formula & case & theory & remark & result \\
\hline
free-standing HfO2 slab (parent phase: tetragonal P42/nmc, orientation: (112), cation layers: 8) & indexed to lattice parameters 3.6, 3.6 and 5.2 Å, both faces N-substituted, each with 1 × (2 N for 3 O) per 36 Å² cell & r²SCAN+rVV10 & not checked against measurements; the film left that phase as it relaxed, and what it became depends on the search & effective coordination number in cation layer 7 (counted from the face with the higher vacuum level) 6.0; effective coordination number in cation layer 8 (counted from the face with the higher vacuum level) 4.8 \\
a free-standing (110) film of 16 cation layers cut from monoclinic (P21/c) ZrO2 & bare & r²SCAN+rVV10 & not checked against measurements & effective coordination number in cation layer 7 (counted from the surface, mean of both faces) 6.7; effective coordination number in cation layer 8 (counted from the surface, mean of both faces) 6.7 \\